Task: estimate the GGA-PBEsol result for a neutral missing nitrogen atom (v_N) (site 1 of 3) in ZrNb2N3 (space group P-6m2) (48 atoms per supercell, pure elements as reference).
Answer: formation energy 3.4 eV

Task: estimate the HSE result for a neutral missing nickel atom (v_Ni) in RhNiAuIn (space group F-43m) (32 atoms per supercell, pure elements as reference) (remark: doubtful: it includes the strain energy of another functional's geometry).
Answer: formation energy 0.2 eV

Q: What does GGA-PBEsol give for a neutral missing carbon atom (v_C) in Ge5Si2C (space group Cmm2) (32 atoms per supercell, pure elements as reference) (remark: doubtful: a label or description may not fit the structure that was computed)?
A: The formation energy is -0.9 eV.

Q: What does SCAN+rVV10 give for neutral hydrogen at an interstitial site (H_i) in Mg5Zn (space group P4/mmm) (Zn-rich limit, 54-atom supercell) (remark: doubtful: it includes the strain energy of another functional's geometry)?
A: The formation energy is 0.0 eV.

Q: What does GGA-PBEsol give for a neutral Hg-on-Te antisite (site 3 of 6) in CdHg5Te6 (space group P3m1) (36-atom cell, from the pure elements) (remark: doubtful)?
A: The formation energy is 1.5 eV.

Q: What does r²SCAN give for a neutral missing scandium atom (v_Sc) (site 1 of 2) in ScInGaN3 (space group P3m1) (36 atoms per supercell, pure elements as reference)?
A: The formation energy is 10.1 eV.

Q: What does MACE-MPA-0+D3(BJ) (machine-learned potential) give for a neutral O interstitial in Rb2KNbO4 (space group I-42m) (32-atom cell, from the pure elements)?
A: The formation energy is -0.3 eV.

Q: What does MS-B86bl give for a neutral missing gold atom (v_Au) (site 1 of 2) in Au3Ag12In (space group P4/mmm) (32 atoms per supercell, pure elements as reference) (remark: doubtful: it includes the strain energy of another functional's geometry)?
A: The formation energy is 1.1 eV.

Task: estimate the GGA-PBEsol result for a neutral missing iridium atom (v_Ir) (site 2 of 3) in Ta3Ir5 (space group Cmmm) (Ir-rich limit, 32-atom supercell).
Answer: formation energy 3.2 eV

Task: estimate the GGA-PBEsol result for a neutral missing copper atom (v_Cu) (site 1 of 3) in Mg4RhCu3 (space group P4/mmm) (32 atoms per supercell, pure elements as reference).
Answer: formation energy 0.4 eV

Q: What does DFT-LDA give for a neutral Ge vacancy (site 2 of 2) in BaLaRu2Ge2 (space group P4mm) (24-atom cell, from the pure elements) (remark: doubtful: it includes the strain energy of another functional's geometry)?
A: The formation energy is 3.6 eV.

Task: estimate the mBEEF result for neutral carbon at an interstitial site (C_i) in VW2Si6 (space group C222) (36 atoms per supercell, pure elements as reference) (remark: doubtful: it includes the strain energy of another functional's geometry).
Answer: formation energy 4.1 eV

Task: estimate the vdW-DF3-opt2 result for a neutral missing germanium atom (v_Ge) in SrAu3Ge (space group C2/m) (30 atoms per supercell, pure elements as reference) (remark: doubtful: it includes the strain energy of another functional's geometry).
Answer: formation energy 1.2 eV

Task: estimate the r²SCAN result for a neutral Al vacancy (site 3 of 3) in Mg5Al9 (space group R-3m) (56-atom cell, Mg-rich) (remark: doubtful).
Answer: formation energy 0.6 eV

Q: What does DFT-LDA give for a neutral missing oxygen atom (v_O) in SrW4O12 (space group Im-3m) (34 atoms per supercell, pure elements as reference) (remark: doubtful: it includes the strain energy of another functional's geometry)?
A: The formation energy is 6.0 eV.

Q: What does HSE give for a neutral missing yttrium atom (v_Y) (next to 4 Se and 2 Te) in Y2TeSe (space group P4mm) (32 atoms per supercell, pure elements as reference) (remark: doubtful: it includes the strain energy of another functional's geometry)?
A: The formation energy is 1.1 eV.

Q: What does GGA-PBEsol give for a neutral U vacancy in USeTe (space group Pnma) (24-atom cell, from the pure elements)?
A: The formation energy is 2.3 eV.

Q: What does GGA-PBEsol give for a neutral missing silver atom (v_Ag) in Sc4Au2AgGa (space group R-3m) (32 atoms per supercell, pure elements as reference)?
A: The formation energy is 1.1 eV.

Q: What does rMS-RPBEl give for a neutral Ga vacancy (next to 6 Hf and 8 Pd) in HfPd3Ga2 (space group P-3m1) (36-atom cell, from the pure elements) (remark: doubtful: it includes the strain energy of another functional's geometry)?
A: The formation energy is 2.3 eV.

Q: What does HSE give for a neutral missing cobalt atom (v_Co) (next to 4 Co, 2 Nb, 4 Ru and 2 Ta) in Ta2NbRu4Co5 (space group Pm) (24 atoms per supercell, pure elements as reference) (remark: doubtful: it includes the strain energy of another functional's geometry)?
A: The formation energy is 1.7 eV.

Task: estimate the r2SCAN+rVV10 result for a neutral H interstitial in SnMoTe4 (space group P-6m2) (24-atom cell, from the pure elements).
Answer: formation energy 0.7 eV

Q: What does HSE give for a neutral Ni vacancy (site 3 of 3) in CoNi7 (space group P-6m2) (24-atom cell, Ni-rich) (remark: doubtful: it includes the strain energy of another functional's geometry)?
A: The formation energy is -1.4 eV.

Task: estimate the PET-OMat-S+D3(BJ) (machine-learned potential) result for a neutral missing indium atom (v_In) (site 3 of 8) in In8Te3Se4S (space group P3m1) (48 atoms per supercell, pure elements as reference).
Answer: formation energy 2.8 eV

Task: estimate the HSE result for a neutral barium self-interstitial (Ba_i) in Ba2CaAu (space group R3m) (28 atoms per supercell, pure elements as reference) (remark: doubtful: it includes the strain energy of another functional's geometry).
Answer: formation energy 0.1 eV